Computed values

formula & space group & case & theory & remark & result & measured \\
\hline
Al8 Pt1 Rh2 Ru1 & C2/m & - & PET-OMat-S (machine-learned potential) & - & wavenumber of the lowest-lying optical phonon at the Brillouin zone centre (negative if imaginary) 54.66 cm^-1 & - \\
Mo1 W1 & Cmmm & biaxially strained by -0.75% in the (010) plane & EAM (force field) & - & wavenumber of the lowest-lying optical phonon at the Brillouin zone centre (negative if imaginary) 156.3 cm^-1 & - \\
Cd2 S1 Se1 & P$\bar{4}$m2 & ε = +2% along [100], all other strain components zero & GGA-PBEsol & - & wavenumber of the lowest-lying optical phonon at the Brillouin zone centre (negative if imaginary) 47.30 cm^-1 & - \\
As1 In4 Sb3 & P$\bar{4}$m2 & at p = 2 GPa & PET-OMAD-S (machine-learned potential) & - & wavenumber of the lowest-lying optical phonon at the Brillouin zone centre (negative if imaginary) 35.01 cm^-1 & - \\
B4 Sc1 Ta1 & Pmmm & - & PET-OMAD-S (machine-learned potential) & - & wavenumber of the lowest-lying optical phonon at the Brillouin zone centre (negative if imaginary) 233.0 cm^-1 & - \\
Mg3 S4 Zn1 & Cmmm & - & GGA-PBEsol & - & wavenumber of the lowest-lying optical phonon at the Brillouin zone centre (negative if imaginary) 84.00 cm^-1 & - \\
ScInGaN3 & P-3m1 & - & GGA-PBE & - & wavenumber of the lowest-lying optical phonon at the Brillouin zone centre (negative if imaginary) 70.47 cm^-1 & - \\
Al2 Co2 Cu1 Pt1 & P$\bar{4}$m2 & - & MACE-MPA-0 (machine-learned potential) & - & wavenumber of the lowest-lying optical phonon at the Brillouin zone centre (negative if imaginary) -46.53 cm^-1 & - \\
N1 Si1 W1 Zr1 & R3m & - & DFT-LDA & - & wavenumber of the lowest-lying optical phonon at the Brillouin zone centre (negative if imaginary) 142.6 cm^-1 & - \\
Nb5C2N3 & R-3m & - & MACE-MPA-0 (machine-learned potential) & - & wavenumber of the lowest-lying optical phonon at the Brillouin zone centre (negative if imaginary) -52.89 cm^-1 & - \\
Fe2CoNi & I-4m2 & - & PET-OMat-S (machine-learned potential) & - & wavenumber of the lowest-lying optical phonon at the Brillouin zone centre (negative if imaginary) 182.4 cm^-1 & - \\
C11b NbSi2 & I4/mmm & - & GGA-PBEsol & - & wavenumber of the lowest-lying optical phonon at the Brillouin zone centre (negative if imaginary) 269.0 cm^-1 & - \\
Mo1 Pt1 & P$\bar{6}$m2 & biaxially strained by -3% in the (0001) plane & PET-OMat-S (machine-learned potential) & - & wavenumber of the lowest-lying optical phonon at the Brillouin zone centre (negative if imaginary) 142.0 cm^-1 & - \\
Mg1 O2 Zn1 & Pmc2$_{1}$ & - & rigid-ion Morse (force field) & - & wavenumber of the lowest-lying optical phonon at the Brillouin zone centre (negative if imaginary) 96.32 cm^-1 & - \\
Ge1 Ni2 Si1 & Pmn2$_{1}$ & - & SevenNet-l3i5 (machine-learned potential) & - & wavenumber of the lowest-lying optical phonon at the Brillouin zone centre (negative if imaginary) 116.5 cm^-1 & - \\
As2 Ca1 Ga2 & R$\bar{3}$m & - & PBE+D3(BJ) & - & wavenumber of the lowest-lying optical phonon at the Brillouin zone centre (negative if imaginary) 73.35 cm^-1 & - \\
cubic ZrN & - & biaxially strained by +1.5% in the (001) plane & vdW-DF2 & - & wavenumber of the lowest-lying optical phonon at the Brillouin zone centre (negative if imaginary) 399.5 cm^-1 & - \\
HfRu2VO8 & P-4m2 & - & PET-OMat-S (machine-learned potential) & - & wavenumber of the lowest-lying optical phonon at the Brillouin zone centre (negative if imaginary) 57.90 cm^-1 & - \\
Au1 Te2 Tl1 & I$\bar{4}$m2 & -2.25% equibiaxial strain in (001), other strain components zero & r²SCAN & - & wavenumber of the lowest-lying optical phonon at the Brillouin zone centre (negative if imaginary) 38.17 cm^-1 & - \\
Hg1 Mg1 Se2 & P3m1 & - & PET-OMat-S (machine-learned potential) & - & wavenumber of the lowest-lying optical phonon at the Brillouin zone centre (negative if imaginary) 36.61 cm^-1 & - \\
Ni3Pd & P-6m2 & - & MACE-MPA-0 (machine-learned potential) & - & wavenumber of the lowest-lying optical phonon at the Brillouin zone centre (negative if imaginary) 81.89 cm^-1 & - \\
As5 Ga3 In3 P1 & Pmm2 & - & PET-OMat-S (machine-learned potential) & - & wavenumber of the lowest-lying optical phonon at the Brillouin zone centre (negative if imaginary) 42.70 cm^-1 & - \\
ZrS2 & - & sheet, +0.75% biaxial strain in its plane & GGA-PBEsol & - & wavenumber of the lowest-lying optical phonon at the Brillouin zone centre (negative if imaginary) 156.6 cm^-1 & - \\
Hf1 N2 Zr1 & P4/mmm & at p = 3 GPa & GGA-PBE & - & wavenumber of the lowest-lying optical phonon at the Brillouin zone centre (negative if imaginary) 177.4 cm^-1 & - \\
Fe1 H2 O2 & - & 2D slab, +1% equibiaxial in-plane strain & DFT-LDA & - & wavenumber of the lowest-lying optical phonon at the Brillouin zone centre (negative if imaginary) 249.7 cm^-1 & - \\
S8 Sn3 Zr1 & R$\bar{3}$m & - & PET-OMat-S+D3(BJ) (machine-learned potential) & - & wavenumber of the lowest-lying optical phonon at the Brillouin zone centre (negative if imaginary) 10.07 cm^-1 & - \\
Fe4 Mn1 Ta1 & P$\bar{6}$m2 & - & SevenNet-l3i5 (machine-learned potential) & - & wavenumber of the lowest-lying optical phonon at the Brillouin zone centre (negative if imaginary) 54.99 cm^-1 & - \\
matlockite (PbFCl) & - & at p = 2 GPa & GGA-PBEsol & - & wavenumber of the lowest-lying optical phonon at the Brillouin zone centre (negative if imaginary) 51.59 cm^-1; average ε$_{∞}$ 4.892; polarization-averaged long-wavelength refractive index 2.212; birefringence Δn (n$_{e}$ − n$_{o}$) -0.135 & PbFCl (P4/nmm) at ambient pressure: refractive index = 2.15 (single crystal, at 420 nm) \\
Fe2Ni3Ag3 & P4mm & - & EAM (force field) & doubtful: it relaxed to a cell whose proportions differ from the given one's by over 8% & wavenumber of the lowest-lying optical phonon at the Brillouin zone centre (negative if imaginary) 96.13 cm^-1 & - \\
In3GaSe3S & - & sheet, -1.5% biaxial strain in its plane & PET-OMAD-S (machine-learned potential) & - & wavenumber of the lowest-lying optical phonon at the Brillouin zone centre (negative if imaginary) 36.55 cm^-1 & - \\
Au1 Ni1 Pb4 & I422 & - & MACE-MPA-0 (machine-learned potential) & - & wavenumber of the lowest-lying optical phonon at the Brillouin zone centre (negative if imaginary) 11.65 cm^-1 & - \\
SnSi3 & P-3m1 & -1.5% biaxial strain in the (10-10) plane & GGA-PBEsol & - & wavenumber of the lowest-lying optical phonon at the Brillouin zone centre (negative if imaginary) 44.45 cm^-1 & - \\